* elpasolite Cs2KCuF6: r2SCAN+rVV10 magnetic moment 0.00 μB per atom